DFT results

HfNiSi2 (Pmn21) by DFT-PBEsol (remark: without LO-TO splitting) → highest optical phonon frequency at Γ 416 cm^-1
RuCo4Cu4 (I4/mmm) by DFT-PBEsol → enthalpy of formation 0.21 eV/atom
Rb2SnBr2I2 (I4/mmm) by PET-OMAD-S (machine-learned potential) → volume per atom 42.7 Å^3/atom
MgSc2SnO6 (P-6m2) by DFT-PBEsol → volume per atom 11.9 Å^3/atom
FeNi5Pd (Imm2) by EAM (force field) → volume per atom 11.7 Å^3/atom
Sc5In2N7 (C2/m), C2/m order with 33% unlike pairs by WC (remark: doubtful: it includes the strain energy of another functional's geometry) → enthalpy of formation -1.43 eV/atom
HfSn4Se10 (P-3m1) by r²SCAN+D3(BJ) → volume per atom 26.1 Å^3/atom
ZrRu3N4 (Cmmm), at 3 GPa by TPSS → DOS within ~0.2 eV of EF 0.899 states/eV per atom